Mg-In-Al compound MgInAl10 in #12 | BLYP (remark: doubtful: it includes the strain energy of another functional's geometry) | energy relative to the composition-weighted average of InAl5 and MgAl5 in their C2/m forms: -4.400 meV/atom